When SnGeSi₄ in P3m1 is calculated with GFN1-xTB (tight binding), the min. optical phonon freq. at Γ (imag. as negative) is 43.46 cm⁻¹.

We ran MACE-MPA-0 (machine-learned potential) on Fe₂Sr₂OS₂H₂ in I4/mmm and found that its min. optical phonon freq. at Γ (imag. as negative) is 77.52 cm⁻¹.